DFT-PBEsol run on ordered Zr₀.₅Ti₀.₅GeO₄ (space group Cmm2), B_Ge center (site 1 of 2), 1 in 4 finished: lattice constant a = 6.405 Å, lattice constant b = 6.506 Å, lattice constant c = 6.125 Å, mean distance from the doped site to its 6 nearest neighbours = 2.030 Å, change in volume per atom = 1.501 %
DFT-PBEsol run on InAg₃Ga₄S₈ (space group P4/m) finished: formation energy = -0.46 eV per atom
SCAN+rVV10 run on InB2P2As (space group P3m1), (11-20) surface, 5.2 Å film (remark: doubtful: it includes the strain energy of another functional's geometry) finished: surface energy = 0.73 J/m²
MACE-MPA-0 (machine-learned potential) run on MgFeRhPt (space group F4̄3m), Rh_Mg (q = 0) center, 32-atom cell, from the pure elements finished: formation energy = 1.86 eV
DFT-HSE06 run on Au3Ag2 (space group P4/m) finished: density of states within about 0.2 eV of the Fermi level = 0.216 states/eV per atom
DFT-r2SCAN run on Hf₂RhAu₃ (space group P4mm), Vac_Rh (q = 0) center, 24-atom cell finished: density of states within about 0.4 eV of the Fermi level = 0.383 states/eV per atom
DFT-HSE06 run on MgHgZn2TeSe3 (space group P1) finished: elastic Debye temperature = 215.9 K
PBEsol+DMFT run on MnRhPt6 (space group I4/mmm), Ag substituting for Rh, 1 in 4 finished: largest lasting moment of a d shell in the paramagnet = 4.008 μB, largest instantaneous moment of a d shell = 4.101 μB